Simulation summary

Task: estimate the PET-MAD-S 1.6 (machine-learned potential) result for Nb$_3$Ru$_3$Ga$_2$ (space group R3m).
Answer: polycrystalline shear modulus in the Voigt-Reuss-Hill approximation 72.95 GPa, Young's modulus (Voigt–Reuss–Hill average) 195.2 GPa, second-order elastic constant C$_{11}$ 309.6 GPa, second-order elastic constant C$_{12}$ 154.8 GPa, second-order elastic constant C$_{13}$ 148.6 GPa and second-order elastic constant C$_{33}$ 284.9 GPa

Task: estimate the EAM (force field) result for MoAu$_5$ (space group P2/m).
Answer: polycrystalline shear modulus in the Voigt-Reuss-Hill approximation 27.00 GPa, Young's modulus (Voigt–Reuss–Hill average) 76.62 GPa, Poisson's ratio ν$_H$ in the Hill approximation 0.419, longitudinal sound velocity v$_l$ (polycrystalline) 3.326 km s⁻¹, transverse acoustic velocity v$_T$ in polycrystalline form 1.244 km s⁻¹ and Θ$_D$ (elastic) 163.0 K

Q: What does SevenNet-l3i5 (machine-learned potential) give for CsBrF$_2$ (space group R-3m) (remark: doubtful: it relaxed to a cell whose proportions differ from the given one's by over 8%)?
A: The polycrystalline shear modulus in the Voigt-Reuss-Hill approximation is 1.73 GPa, the Young's modulus (Voigt–Reuss–Hill average) is 4.81 GPa, the second-order elastic constant C$_{11}$ is 14.20 GPa, the second-order elastic constant C$_{12}$ is 8.29 GPa, the second-order elastic constant C$_{13}$ is 5.19 GPa and the second-order elastic constant C$_{33}$ is 7.48 GPa.

Task: estimate the DFT-PBEsol result for HgSbP (space group R3m).
Answer: polycrystalline shear modulus in the Voigt-Reuss-Hill approximation 8.07 GPa, Young's modulus (Voigt–Reuss–Hill average) 21.98 GPa, second-order elastic constant C$_{11}$ 59.16 GPa, second-order elastic constant C$_{12}$ 30.96 GPa, second-order elastic constant C$_{13}$ 18.67 GPa and second-order elastic constant C$_{33}$ 22.52 GPa